First-principles data

When ScAgF4 (I4/mcm) is calculated with r²SCAN, the density is 5.00 g/cm³ and the cohesive energy is 4.92 eV per atom. When Fe8N7 (R-3m) is calculated with r²SCAN, the maximum on-site magnetic moment is 3.19 Bohr magnetons, the saturation magnetization is 0.00 T, the absolute value of the spin polarization at E_F is 0.0 % and the energy of the lowest non-ferromagnetic order relative to the ferromagnetic state is -404 meV per magnetic atom. When ZrPbTl2Se4 (C2/c) is calculated with r²SCAN+rVV10, the net magnetic moment μ is 0.00 Bohr magnetons per atom. We ran r²SCAN+rVV10 on MgTh2C2Cl2 (R-3m) and found that its net magnetic moment μ is 0.00 Bohr magnetons per atom.